Computed values

Task: estimate the DFT (LDA) result for neutral V_Hf (site 1 of 2) in monoclinic Hf2ZrTiSi4 (Pm) (32-atom supercell, referenced to the pure elements) (remark: doubtful: it includes the strain energy of another functional's geometry).
Answer: defect formation energy 3.93 eV

Task: estimate the DFT (PBEsol) result for Pb_Al (site 1 of 4) in orthorhombic Ti3Al5 (Pmmm) (1-in-20 replacement).
Answer: lattice constant a 3.909 Å, lattice constant b 4.011 Å, lattice parameter c 8.108 Å, ⟨d⟩ from the doped site to its 12 NNs 2.901 Å and lattice volume change on a per-atom basis 1.579 %

Task: estimate the DFT (PBE) result for a (110)-oriented slab of BeFeNiSi (thickness ~8 Å, Ga replacing the outermost Be atoms).
Answer: work function 4.63 eV

Q: What does PBE+D3(BJ) give for Cl_Te (site 1 of 2) in trigonal Sn2SSeTe2 (P3m1) (1-in-8 replacement)?
A: The electronic density of states near the Fermi level (within about 0.4 eV) is 0.343 states/eV per atom.

Task: estimate the DFT (r2SCAN) result for a vanadium-for-tin substitution (site 2 of 2) in hexagonal tin monocarbide (P6_3mc) (25% V-doped, under +0.8% (0001) epitaxial strain).
Answer: M_tot per cell 1 μB and maximum spin magnetic moment on a single atom 0.929 μB

Q: What does DFT (LDA) give for the orthorhombic K2Au2GeSe4 (010) surface (Fddd) (thickness t = 7.0 Å) (remark: doubtful: it includes the strain energy of another functional's geometry)?
A: The specific surface energy is 0.25 J/m^2.

Task: estimate the DFT (PBEsol) result for the (010) surface of FeCoNi (Imm2) (8.8 Å film).
Answer: specific surface energy 2.80 J/m^2

Q: What does DFT (PBE) give for neutral V_Hf in orthorhombic HfZrTiN3 (Imm2) (30-atom supercell, referenced to the pure elements)?
A: The defect formation energy is 2.36 eV.

Task: estimate the DFT (PBE) result for the monoclinic GaAlAsSb (010) surface (Cm) (thickness t = 4.2 Å).
Answer: electron affinity χ 3.70 eV

Task: estimate the DFT (r2SCAN) result for a neutral N vacancy (next to 2 Ti and 4 Zr) in Zr3TiN4 (Pm-3m) (32-atom cell, from the pure elements).
Answer: defect formation energy 3.46 eV

Q: What does DFT (PBE) give for monoclinic Sn4Si3Ge (Cm)?
A: The mixing enthalpy with respect to Imm2 SnGe and Imm2 SnSi is 3.128 meV per atom and the highest phonon frequency at q = 0 for the cell used in the calculation is 406.8 cm-1.

Q: What does SevenNet-0 (machine-learned potential) give for orthorhombic Sc2In2AlN5 (Imm2)?
A: The average volume per atom is 11.6 A^3/atom.

Task: estimate the DFT (r2SCAN) result for neutral N_i in monoclinic GeSi2N4 (P2_1/m) (28-atom simulation cell).
Answer: computed energy separation between the highest filled and lowest empty states 1.912 eV

Q: What does DFT (r2SCAN) give for monoclinic CsRbPdBr3Cl3 (C2) (remark: doubtful)?
A: The reciprocal of the direction-averaged inverse hole effective mass is 1.177 m0.

Q: What does PBE+D3(BJ) give for Bi3SbI12 (R3)?
A: The average volume per atom is 41.8 A^3/atom.

Q: What does DFT (PBE) give for the orthorhombic TiNbO4 (100) surface (Cmmm) (thickness t = 13.4 Å)?
A: The mean nearest-neighbor separation is 1.920 Å, the film thickness measured between the outermost atomic centers is 12.92 Å and the closest atom–atom distance is 1.822 Å.

Task: estimate the vdW-DF-C09 result for tetragonal ferrous selenide (P4/nmm) (remark: doubtful).
Answer: electronic density of states near the Fermi level (within about 0.2 eV) 0.738 states/eV per atom and average electron speed at the Fermi level 2.454 10⁵ m/s

Q: What does revPBE give for the fcc cobalt metal (001) surface (thickness t = 7.0 Å)?
A: The magnetization M is 1.76 μB/atom.

Task: estimate the DFT (PBE) result for neutral V_Pt in a sheet of platinum(IV) sulfide (Pt-rich limit, 36-atom supercell).
Answer: defect formation energy 5.02 eV

Q: What does DFT (PBEsol) give for cubic HfZr3Pt4Ge4 (P-43m)?
A: The bulk modulus K is 160 GPa.

Q: What does GFN1-xTB (tight binding) give for monoclinic Ga3AlAs2PSb (Pm)?
A: The average volume per atom is 24.1 A^3/atom.

Task: estimate the HSE06@PBE result for the monoclinic Te2GeO6 (010) surface (P2_1/c) (thickness t = 6.9 Å).
Answer: ionization potential 7.41 eV

Task: estimate the DFT (PBEsol) result for the trigonal In3TeSeS (11-20) surface (P3m1) (thickness t = 6.2 Å).
Answer: mean nearest-neighbor separation 2.720 Å, film thickness measured between the outermost atomic centers 4.611 Å and closest atom–atom distance 2.610 Å

Task: estimate the DFT (PBEsol) result for the monoclinic RuCo4 (001) surface (C2/m) (thickness t = 15.8 Å).
Answer: computed bandgap 0.00 eV